Computed values

With GGA-PBEsol, we obtain for BaTl2Se4 [Cccm] a theoretical E_g of 0.94 eV.
Calculations on NaAgCdGeO4 [No. 82] (on the lattice of NaAgCdPbO4) with GGA-PBEsol yield a theoretical E_g of 0.47 eV.